{"formula": "t-Hf0.5Zr0.5O2:Co (P42/nmc) with 3.12% Co on the cation sublattice and 1.56% charge-compensating V_O on the O sublattice", "case": "0 GPa, Zr16Hf15CoO63 quasirandom supercell, single configuration", "xc": "r2SCAN+rVV10", "remark": "the cell is held, and may deform if free", "effective polar phonon frequency [cm-1]": 174}
{"formula": "undoped tetragonal HfO2 (P42/nmc) with charge-uncompensated vacancies on 4.69% of O sites", "case": "fully relaxed Hf32O61 supercell", "xc": "r2SCAN+rVV10", "remark": "the cell is held, and may deform if free", "effective polar phonon frequency [cm-1]": 158}
{"formula": "t-HfO2 (space group P42/nmc) with 3.12% Si on cation sites and 3.12% uncompensated V_O per O site", "case": "0 GPa, Hf31SiO62 quasirandom supercell, single configuration", "xc": "r2SCAN+rVV10", "remark": "the cell is held, and may deform if free", "effective polar phonon frequency [cm-1]": 152}
{"formula": "Pca2_1 ZrO2:(Al,Si) with 12.5% Al and 6.25% Si on the cation sublattice and 3.12% charge-compensating V_O on the O sublattice", "case": "0 GPa, Zr26Al4Si2O62 quasirandom supercell, single configuration", "xc": "r2SCAN+rVV10", "remark": "the polar phase is strongly distorted; the cell is held, and may deform if free", "effective polar phonon frequency [cm-1]": 270}
{"formula": "tetragonal (P42/nmc) Hf0.75Zr0.25O2 with uncompensated vacancies on 6.25% of the O sites", "case": "stress-free, one quasi-random Hf24Zr8O60 cell", "xc": "r2SCAN+rVV10", "remark": "the cell is held, and may deform if free", "effective polar phonon frequency [cm-1]": 119}
{"formula": "t-Hf0.5Zr0.5O2:In (P42/nmc) with 12.5% In on the cation sublattice and 3.12% charge-compensating V_O on the O sublattice", "case": "0 GPa, Hf14Zr14In4O62 quasirandom supercell, single configuration", "xc": "r2SCAN+rVV10", "remark": "the cell is held, and may deform if free", "effective polar phonon frequency [cm-1]": 181}
{"formula": "tetragonal (P42/nmc) HfO2 with Al on 6.25% of the cation sites and Nb on 6.25% of the cation sites", "case": "stress-free, one quasi-random Hf28Al2Nb2O64 cell", "xc": "r2SCAN+rVV10", "remark": "the tetragonal cell is distorted, and is tetragonal only on average; the cell is held, and may deform if free", "effective polar phonon frequency [cm-1]": 266}
{"formula": "(Mg, V)-codoped w-AlN with Mg on 25% and V on 12.5% of cation sites", "case": "0 GPa, Al30Mg12V6N48 quasirandom supercell, single configuration", "xc": "r2SCAN+rVV10", "remark": "the gap is narrow, which makes responses unsure", "effective polar phonon frequency (perpendicular to c) [cm-1]": 597, "effective polar phonon frequency (along c) [cm-1]": 531}